At the r²SCAN+D3(BJ)-ATM level, In4BP5 [R3m] shows a density of states within about 0.2 eV of the Fermi energy of 0.028 states/eV per atom. At the rev-vdW-DF2 level, Rh3AsP [I212121] shows a density of states within about 0.2 eV of the Fermi energy of 0.517 states/eV per atom. At the SCAN level, Ni3Rh [Pm-3m] shows a density of states within about 0.2 eV of the Fermi energy of 1.146 states/eV per atom, an average electron speed at the Fermi level of 3.157 10⁵ m/s, a spin polarization near EF of -64.79 % and a maximum local spin moment of 0.939 Bohr magnetons. At the vdW-DF3-opt1 level, PdCu2In [P4/mmm] shows a density of states within about 0.2 eV of the Fermi energy of 0.384 states/eV per atom and an average electron speed at the Fermi level of 7.342 10⁵ m/s. According to WC, RhCuAl6 [Cmmm] has a density of states within about 0.2 eV of the Fermi energy of 0.383 states/eV per atom. According to HSE, MgRuGa [Pmmm] (under biaxial strain of +0.8% in the (100) plane) has a density of states within about 0.2 eV of the Fermi energy of 0.349 states/eV per atom, an average electron speed at the Fermi level of 7.050 10⁵ m/s, an E_strained − E_unstrained of 1.311 meV per atom and a half-trace of the in-plane stress tensor (compression negative) of 1.368 GPa. At the GGA-PBEsol level, CoWN2 [P63mc] (remark: not the ground state) shows a density of states within about 0.2 eV of the Fermi energy of 0.798 states/eV per atom, a spin polarization near EF of -36.51 %, a G_VRH of 126.2 GPa, a Young's modulus (Voigt–Reuss–Hill average) of 325.8 GPa, an elastic stiffness coefficient c11 of 500.8 GPa and an elastic stiffness coefficient c12 of 156.1 GPa. According to MS-PBEl, W2IrRh [P4/mmm] has a density of states within about 0.2 eV of the Fermi energy of 0.427 states/eV per atom and an average electron speed at the Fermi level of 7.483 10⁵ m/s. According to OFR2, Ag4SnSb [P4/mmm] (under biaxial strain of +1% in the (110) plane) has a density of states within about 0.2 eV of the Fermi energy of 0.340 states/eV per atom, an E_strained − E_unstrained of 1.107 meV per atom and a half-trace of the in-plane stress tensor (compression negative) of 0.954 GPa. According to AM05, IrRuCu2Al4 [P3m1] has a density of states within about 0.2 eV of the Fermi energy of 0.451 states/eV per atom. According to GGA-PBEsol, AgAl3 [P21/m] has a density of states within about 0.2 eV of the Fermi energy of 0.351 states/eV per atom. According to LDA, W7Ge [Pm-3] has a density of states within about 0.2 eV of the Fermi energy of 0.535 states/eV per atom.